Compound  Theory  Ga RMS displacement per axis at 0 K [Å]  P RMS displacement per axis at 0 K [Å]  O RMS displacement per axis at 0 K [Å]
alpha-cristobalite gallium phosphate  r²SCAN  0.042  0.043  0.064